First-principles data

Co$_3$IrNi (Imm2, No. 44), (010)-plane biaxial strain: -2%
functional: GGA-PBEsol
lattice parameter along the a axis: 2.502 Å
b: 3.579 Å
c-axis lattice parameter: 12.22 Å
mass density: 12.97 g/cc
avg. NN distance r$_{NN}$: 2.377 Å
shortest bond length from Ni to its first coordination sphere: 2.339 Å

Cr$_3$Sb$_2$V$_3$ (R32, No. 155)
functional: r²SCAN
lattice parameter along the a axis: 6.813 Å
c-axis lattice parameter: 8.360 Å
mass density: 8.189 g/cc
avg. NN distance r$_{NN}$: 2.476 Å
shortest bond length from Sb to its first coordination sphere: 2.675 Å
distance from antimony to the furthest atom in its first coordination sphere: 2.718 Å

Co$_3$FeZn$_4$ (P4/mmm, No. 123), (001)-plane biaxial strain: +3%
functional: r²SCAN
lattice parameter along the a axis: 2.693 Å
c-axis lattice parameter: 13.77 Å
mass density: 8.213 g/cc
avg. NN distance r$_{NN}$: 2.559 Å
shortest bond length from Zn to its first coordination sphere: 2.547 Å
distance from zinc to the furthest atom in its first coordination sphere: 2.693 Å

Cl$_6$Mn$_2$Pb (P-31m, No. 162)
functional: r²SCAN
lattice parameter along the a axis: 6.534 Å
c-axis lattice parameter: 6.236 Å
mass density: 3.815 g/cc
avg. NN distance r$_{NN}$: 2.572 Å

AsMgP (Pna2$_1$, No. 33)
functional: HSE
lattice parameter along the a axis: 10.10 Å
b: 5.489 Å
c-axis lattice parameter: 5.410 Å
mass density: 2.883 g/cc
avg. NN distance r$_{NN}$: 2.373 Å

CS2 (Cmce), at 3 GPa
functional: r2SCAN+D3(BJ)
lattice parameter along the a axis: 5.686 Å
b: 5.073 Å
mass density: 2.038 g/cc
avg. NN distance r$_{NN}$: 1.549 Å
average first-shell bond length around the S site: 1.549 Å
expt.: CS2 (phase not stated) at ambient pressure: density = 1.5539 g/cm³ (157.5 K)

TiIrGe (P-6m2)
functional: r²SCAN
lattice parameter along the a axis: 4.254 Å
c-axis lattice parameter: 2.865 Å
mass density: 11.57 g/cc
avg. NN distance r$_{NN}$: 2.585 Å

AuCr$_2$Ni (P4/mmm, No. 123), under uniaxial strain of -1.2% in the [110] direction
functional: GGA-PBEsol
lattice parameter along the a axis: 3.597 Å
c-axis lattice parameter: 3.928 Å
mass density: 11.75 g/cc
avg. NN distance r$_{NN}$: 2.528 Å
shortest bond length from Cr to its first coordination sphere: 2.528 Å
distance from chromium to the furthest atom in its first coordination sphere: 2.663 Å